hexagonal WMo₃Te₂Se₆ (No. 187) by r²SCAN+rVV10 => calculated band gap 0.64 eV
monoclinic La₅B₂N₆ (No. 12) by DFT-r2SCAN => elastic constant (C46) 1.6 GPa
hexagonal LaIr₃Zn₂ (No. 191) by DFT-r2SCAN => shear modulus 72.3 GPa, Young's modulus 191 GPa, Poisson ratio 0.32, density 13.5 g/cm³, hydrostatic bulk modulus 178 GPa, universal anisotropy index 0.12
orthorhombic K₂PtICl₃ (No. 38) by r²SCAN+rVV10 => volume 30.2 Å³ per atom
monoclinic Y₃AgGa₃ (No. 12) by DFT-r2SCAN => elastic constant (C46) 5.1 GPa
monoclinic C₇H₂NBr₃ (No. 11) by r²SCAN+rVV10 => energy above hull 328 meV/atom, cohesive energy 5.04 eV/atom, density 2.71 g/cm³
cubic LiIn₅O₈ (No. 216) by r²SCAN + SOC => valence spin splitting 0.00 meV, conduction spin splitting 0.00 meV
monoclinic AcCoN₃ (No. 12) by DFT-r2SCAN => mean Bader basin volume (Co) 15.3 Å³, mean Bader basin volume (Ac) 25.1 Å³, mean Bader basin volume (N) 14.5 Å³